- amorphous In-Ga-Zn-O (In:Ga:Zn = 3:1:1), O atom (bonded to 4 In; 3.02 Å from the defect) at an O vacancy (charge +2; the missing O was bonded to 1 In, 1 Ga and 1 Zn; nearest metals In at 2.1 Å, Ga at 2.1 Å, Zn at 2.4 Å, In at 3.2 Å and Ga at 3.3 Å): r2SCAN (remark: not checked against measurements; a learned potential made the glass; without the cell's charged background, about 0.2 eV higher per unit of positive charge; with the core hole its sign may differ) initial-state O 1s binding energy relative to the average for oxygen in the defect-free film 0.09 eV, O 1s binding energy shift in the initial-state approximation, relative to the same atom without the defect -0.11 eV
- hexagonal WSe$_2$ (P6$_3$/mmc, hexagonal), 2H structure, (0001)[2$\bar{1}$$\bar{1}$0] shear strain applied, other strain components free to relax: r2SCAN+rVV10 gap between the layers (at 7.9% shear strain) 3.336 Å, gap between the layers (at 8.8% shear strain) 3.349 Å, gap between the layers (at 10.5% shear strain) 3.371 Å
- zinc-blende AlAs (F-43m), Be on Al's site next to a vacancy of As, in its lowest form at each charge: HSE06 (remark: not checked against measurements) ΔE^f (q = 0, hydrostatic, ΔV/V$_0$ = -1.5%) -169 meV, ΔE^f (q = 0, hydrostatic, ΔV/V$_0$ = +1.5%) 147 meV, strain-induced change in formation energy of the defect in charge state 0, most favourable orientation, (001) biaxial strain of +2% 172 meV, E$_{form}$(ε = +1%) − E$_{form}$(ε = 0), uniaxial σ ∥ [110], q = 0, lowest-energy orientation 15 meV
- hydroxylated monoclinic HfO$_2$($\bar{1}$11) (2.3 terminal and 2.3 bridging OH per nm²) with OH replaced by F at 3.1 per nm², recoil ejection of Hf from the surface, Hf given 24.01 eV along the outward surface normal, 6 Hf-O and 1 Hf-F bonds to the rest of the surface, Δz = 2.01 Å below the highest atom, 1.31 nm² cell, 0 K, single run: r2SCAN molecular dynamics ΔE$_{pot}$ at 124.3 fs 14.12 eV, ΔE$_{pot}$ at 163.87 fs 15.83 eV, ΔE$_{pot}$ at 193.87 fs 13.71 eV, ΔE$_{pot}$ at 225.98 fs 16.85 eV
- amorphous In-Ga-Zn-O (In:Ga:Zn = 2:1:3), In atom (bonded to 5 O; to 6 O without the defect; 2.36 Å from the defect) at an O vacancy holding one H (charge -1; as H on metal; the missing O was bonded to 2 In and 2 Zn; nearest metals Zn at 1.8 Å, Zn at 1.9 Å, In at 2.4 Å, In at 3.1 Å and Zn at 3.5 Å): HSE06 on r2SCAN geometries (remark: such values missed their lab check, which had only other elements; a learned potential made the glass; the structure isn't a minimum in HSE06; it may ionize in a larger cell; metals trap two of the electrons, and in HSE06 such forms are almost never as stable as charge +1; the sign means little, as η is near 1) C_Q (e²qQ/h) of ¹¹⁵In -210 MHz
- hydroxylated bixbyite In2O3(111), with 3.4 bridging OH per nm², reaction O-H* + SiCl4 → O-SiCl3* + HCl (first ligand exchange), 1.78 nm² cell: HSE06-D3(BJ)//r2SCAN+rVV10 computed initial band gap E$_g$ of the thin slab with its surface states 2.70 eV, vacuum-referenced highest occupied level of the unreacted slab -6.47 eV, lowest unoccupied eigenvalue of the slab prior to the step (E$_{vac}$ = 0) -3.77 eV, computed thin-slab band gap including surface states after the reaction and removal of any gaseous product 2.72 eV, vacuum-aligned highest occupied eigenvalue of the slab in the final state without any gas-phase product -6.85 eV, E$_{LUMO}$ of the reacted slab vs. vacuum (any gas-phase product removed) -4.13 eV
- HfZrO4 (Pc), Al on Zr's site next to Sc on Hf's site, polar orthorhombic phase, Hf and Zr in alternate (001) planes, charge -1, spin 1/2, about C1 symmetry, nucleus: Sc with 7 O at 2.04 to 2.41 Å, part of the defect, 2.41 Å from the atom with the most spin: HSE06 (remark: not checked against measurements; this charge is never the stable one) ⁴⁵Sc quadrupolar coupling constant C$_Q$ -28.2 MHz, asymmetry parameter of the electric-field-gradient (EFG) tensor 0.39
- gaseous InCl(OtBu), name: (tert-butoxo)chloroindium: binary-encounter-Bethe (BEB) theory on G0W0 levels//ωB97X-D3(BJ) (remark: not checked against measurements) rate coefficient for ionization by electron impact (Maxwell–Boltzmann distribution, k_BT_e = 2 eV) 5.3e-16 m³/s, rate coefficient for ionization by electron impact (Maxwell–Boltzmann distribution, k_BT_e = 3 eV) 4.3e-15 m³/s, rate coefficient for ionization by electron impact (Maxwell–Boltzmann distribution, k_BT_e = 5 eV) 2.8e-14 m³/s, rate coefficient for ionization by electron impact (Maxwell–Boltzmann distribution, k_BT_e = 10 eV) 1.5e-13 m³/s